LAK on r2SCAN geometries predicts that an In atom (bonded to 6 O; 3.75 Å from the defect) at an O vacancy (charge +2; the missing O was bonded to 4 In; nearest metals In at 2.2 Å, In at 2.2 Å, In at 2.7 Å, In at 3.4 Å and In at 3.7 Å) in amorphous In-Ga-Zn-O (In:Ga:Zn = 4:1:1) (remark: such values missed their lab check, which had only other elements; a learned potential made the glass; includes a lasting rearrangement of the glass; the sign means little, as η is near 1) has a quadrupole coupling C_Q of ¹¹⁵In of 206 MHz. LAK on r2SCAN geometries predicts that an In atom (bonded to 5 O and 1 H; to 5 O without the defect; 2.34 Å from the defect) at interstitial H (charge -1; as H on metal; nearest metals Ga at 1.7 Å, In at 2.3 Å, Ga at 2.5 Å, Ga at 2.6 Å and Zn at 3.1 Å) in amorphous InGaZnO₄ quenched at 270 K/ps (remark: such values missed their lab check, which had only other elements; a learned potential made the glass; usually not the lowest form at this charge) has a quadrupole coupling C_Q of ¹¹⁵In of -114 MHz. LAK on r2SCAN geometries gives an In atom (bonded to 5 O at 2.07 to 2.32 Å) (the lower in coupling of 2 such) in amorphous In-Ga-Zn-O (In:Ga:Zn = 2:1:1) (pristine, quenched model 7) (remark: such values missed their lab check, which had only other elements; a learned potential made the glass; the sign means little, as η is near 1) a quadrupole coupling C_Q of ¹¹⁵In of -168 MHz. r2SCAN with semicore states predicts that an In atom (bonded to 6 O at 2.13 to 2.42 Å) in amorphous-phase In₂O₃ (pristine, quenched model 3) (remark: such values missed their lab check, which had only other elements; a learned potential made the glass) has a quadrupole coupling C_Q of ¹¹⁵In of 140 MHz. r2SCAN gives an In atom (bonded to 5 O; 3.65 Å from the defect) at an O vacancy holding one H (charge -1; as H on metal; the missing O was bonded to 3 In; nearest metals In at 2.1 Å, In at 2.1 Å, In at 3.1 Å, In at 3.6 Å and Ga at 3.7 Å) in amorphous In-Ga-Zn oxide (In:Ga:Zn = 10:1:1) (remark: such values missed their lab check, which had only other elements; a learned potential made the glass; it may ionize in a larger cell; metals trap two of the electrons, and in HSE06 such forms are almost never as stable as charge +1; includes a lasting rearrangement of the glass) a quadrupole coupling C_Q of ¹¹⁵In of -254 MHz and a field-gradient asymmetry η of 0.88. LAK on r2SCAN geometries predicts that an In atom (bonded to 6 O at 2.13 to 2.38 Å) in amorphous In-Ga-Zn-O (In:Ga:Zn = 3:1:2) (pristine, quenched model 3) (remark: such values missed their lab check, which had only other elements; a learned potential made the glass) has a quadrupole coupling C_Q of ¹¹⁵In of -96 MHz. LAK on r2SCAN geometries gives an In atom (bonded to 5 O; 3.58 Å from the defect) at an O vacancy (charge +2; the missing O was bonded to 1 In and 2 Ga; nearest metals Ga at 2.1 Å, In at 2.3 Å, Ga at 2.8 Å, In at 3.4 Å and Ga at 3.4 Å) in amorphous In-Ga oxide (In:Ga = 3:1) (remark: such values missed their lab check, which had only other elements; a learned potential made the glass; includes a lasting rearrangement of the glass) a quadrupole coupling C_Q of ¹¹⁵In of -322 MHz. LAK on r2SCAN geometries predicts that an In atom (neighbours O at 2.12, 2.19, 2.21, 2.24 and 2.30 Å; H at 1.83 Å; nearest metal Ga at 3.14 Å; 1.83 Å from the defect) at interstitial H (charge -1; as H on metal; nearest metals In at 1.8 Å, In at 2.1 Å, Zn at 2.5 Å, Ga at 2.5 Å and Zn at 3.2 Å) in amorphous In-Ga-Zn-O (In:Ga:Zn = 4:2:3) (remark: such values missed their lab check, which had only other elements; a learned potential made the glass; usually not the lowest form at this charge) has a quadrupole coupling C_Q of ¹¹⁵In of -177 MHz and a field-gradient asymmetry η of 0.83. r2SCAN predicts that an In atom (bonded to 6 O at 2.12 to 2.35 Å) in amorphous In-Ga-Zn oxide (In:Ga:Zn = 3:1:1) (defect-free, quenched sample 2) (remark: such values missed their lab check, which had only other elements; a learned potential made the glass) has a quadrupole coupling C_Q of ¹¹⁵In of 165 MHz and a field-gradient asymmetry η of 0.77.